DFT results

According to PET-MAD-S 1.6+D3(BJ) (machine-learned potential), Sb$_2$Se$_2$Te (space group R-3m, #166) (+2% biaxial (0001) strain at constant perpendicular cell length) (remark: without LO-TO splitting) has a highest zone-center phonon frequency of 197 cm-1.
At the SevenNet-l3i5 (machine-learned potential) level, CdCuAl$_4$O$_8$ (space group F-43m, #216) (remark: without LO-TO splitting) shows a highest zone-center phonon frequency of 784 cm-1.
At the DFT (PBEsol) level, Li5SbO5 (space group C2/m) (+3% uniaxial strain along [001], other dimensions held) (remark: without LO-TO splitting) shows a highest zone-center phonon frequency of 682 cm-1.
According to MACE-MPA-0 (machine-learned potential), HfMoN2 (space group P3m1) (remark: without LO-TO splitting) has a highest zone-center phonon frequency of 487 cm-1.
At the PBE+D3(BJ) level, GaAl$_2$As$_3$ (space group I-4m2, #119) (remark: without LO-TO splitting) shows a highest zone-center phonon frequency of 390 cm-1.
At the EAM (force field) level, Fe$_3$CoPt$_3$Ni$_5$ (space group Pmm2, #25) (remark: without LO-TO splitting) shows a highest zone-center phonon frequency of 289 cm-1.
At the DFT (PBEsol) level, PdIn (space group Pm-3m) (-1.5% uniaxial strain along [001], other dimensions held) (remark: without LO-TO splitting) shows a highest zone-center phonon frequency of 152 cm-1.
According to PET-OMat-S (machine-learned potential), WPt (space group P4/mmm, #123) (remark: without LO-TO splitting) has a highest zone-center phonon frequency of 154 cm-1.